First-principles data

- ZnTe, O migration by the interstitial mechanism, zinc-blende, charge -2: r²SCAN (remark: this method missed its lab check) barrier to long-range migration in 3D 1.91 eV
- In$_{2}$CaP$_{2}$ in P6$_{3}$/mmc, Si at the P position, in the growth that favours it most: r2SCAN with HSE06 band edges defect formation enthalpy with the Fermi energy at midgap 0.30 eV
- chalcopyrite silver gallium diselenide (1 0 2) surface in I-42d, Se-terminated, with Ag$_{2}$Ga$_{2}$Se$_{2}$ beneath, from the bulk band edges: HSE E$_{vac}$ − E$_{VBM}$ 6.04 eV
- AgZn2AlSe4 in I-42m, Mg on Al's site: r2SCAN with HSE06 band edges (1−/0) charge transition level above the VBM 0.15 eV, (1−/0) charge transition level below the CBM 2.06 eV
- CsI$_{4}$ (0 0 1) surface in P2$_{1}$/c, CsI-terminated, with I beneath, from the bulk band edges: r2SCAN+rVV10 E$_{vac}$ − E$_{VBM}$ 5.50 eV
- La2NBr2F in Ibam, Zr on La's site: DD-RSH-CAM (remark: further charges may be stable) (0/1+) charge transition level above the VBM 3.68 eV, (0/1+) charge transition level below the CBM 0.88 eV
- vanadium(V) fluoride (1 0 0) surface in Pnma, terminated by 2 F (out of VF$_{2}$), with a half-occupied layer of F, a half-occupied layer of F, V, V (out of VF$_{2}$), F, 3 F, 3 F, F, VF$_{2}$, V and 4 F beneath, from the bulk band edges: HSE E$_{vac}$ − E$_{VBM}$ 11.62 eV
- GaBaSbO$_{5}$ (1 0 0) surface in C2/c, O-terminated, with O and BaGaSbO beneath: r²SCAN energy of occupied surface states above the valence band maximum 0.82 eV, bulk CBM minus lowest unoccupied surface-state energy 0.31 eV, isotropic part of the surface stress tensor (positive for tension) 1.2 N/m
- Ti$_{2}$Ba$_{3}$S$_{7}$ (0 0 1) surface in I4/mmm, S-terminated, with Ba beneath, from the bulk band edges: r²SCAN electron affinity χ 3.86 eV
- monoclinic AlGaO$_{3}$ in C2/m, vacant Al site: r2SCAN with HSE06 band edges N$_{unpaired}$ (q = -2) 1, N$_{unpaired}$ (q = -3) 0.00
- Mg$_{5}$Y$_{3}$ (1 1 0) surface in Cmmm, terminated by a half-occupied layer of Mg, with YMg beneath: r²SCAN specific surface energy 1.01 J m-2
- AgB$_{2}$S$_{4}$O$_{16}$ (1 1 0) surface in P-1, O-terminated, with a half-occupied layer of O, S (out of SO), O (out of SO), a half-occupied layer of O, O, B, S, O and O beneath, from the bulk band edges: r²SCAN E$_{vac}$ − E$_{VBM}$ 9.16 eV
- ordered LiTa$_{0.25}$Nb$_{0.75}$O$_{3}$ in R3, Li-on-Ta antisite: r2SCAN with HSE06 band edges (0/1+) charge transition level above the VBM 1.80 eV, (0/1+) charge transition level below the CBM 3.24 eV, (4−/0) charge transition level above the VBM 2.05 eV, (4−/0) charge transition level below the CBM 2.99 eV
- Ba3Cr2MoO9 in P63/mmc, (10-10) surface, ending in 2 O over Ba2Cr2O2: r2SCAN+U local moment on the chromium atoms nearest the surface 2.19 μ_B
- BeHgTe2 in I-42d, tetragonal, Be(i): r2SCAN+rVV10 with HSE06 band edges (remark: further charges may be stable) zero-phonon line energy E$_{ZPL}$ for capture of an electron by the defect with charge +2 0.99 eV, structural relaxation energy after a defect of charge +2 captures an electron 0.60 eV
- WSn$_{2}$O$_{5}$ (0 1 0) surface in P2$_{1}$/c, O-terminated, with Sn beneath: r2SCAN+rVV10 specific surface energy 0.20 J m-2
- orthorhombic tin(II) selenide in Pnma, vacant Sn site: r2SCAN+rVV10 with HSE06 band edges (1−/0) charge transition level above the VBM 0.01 eV, (2−/1−) charge transition level above the VBM 0.02 eV, (2−/1−) charge transition level below the CBM 1.02 eV
- Cd$_{x}$Ti$_{1-x}$S (x = 0.875) in P6$_{3}$mc, substitutionally disordered alloy: r2SCAN+rVV10 mean abs. μ$_{spin}$ in Ti spheres 1.37 μ_B
- ordered Ba$_{0.25}$Sr$_{0.75}$O in Cmmm, self-trapped hole (STH): r²SCAN self-trapping energy 0.40 eV, level energy relative to the VBM (E − E$_{VBM}$) 1.06 eV, lattice deformation energy 0.66 eV
- Zn$_{2}$MoO$_{7}$Te in P2$_{1}$, N at the O position, site 2a at 0.5 0.11 0.73: DD-RSH-CAM (2+/3+) charge transition level above the VBM 1.87 eV, (2+/3+) charge transition level below the CBM 4.30 eV, (1−/0) charge transition level above the VBM 2.63 eV, (1−/0) charge transition level below the CBM 3.54 eV
- MgO, neutral O vacancy, rock-salt, charge 0: CCSD(T) embedded in RPA+ (remark: this method missed its lab check) defect formation energy (reference: ½ O$_{2}$, isolated molecule) 7.58 eV
- Ba$_{3}$Si$_{6}$O$_{9}$N$_{4}$ in P3, neutral vacant N site, site 3d at 0.43 0.29 0.63, N-rich: r²SCAN formation enthalpy 5.71 eV
- IrRhHf$_{2}$As$_{2}$ in Pm, Te at the As position, site 1b at 0.12 0.5 0.88, in the growth that favours it most: r2SCAN with HSE06 band edges ΔE$_{f}$(q = +1) with the Fermi energy at the VBM -0.02 eV, ΔE$_{f}$(q = 0) with the Fermi energy at the VBM 0.54 eV
- Ag$_{2}$ZrSe$_{2}$O$_{6}$F$_{2}$ in Cmce, Tm at the Ag position, site 8d at 0.22 0 0: HSE (remark: further charges may be stable; 4f levels left out) (0/2+) charge transition level above the VBM 2.37 eV, (0/2+) charge transition level below the CBM 1.38 eV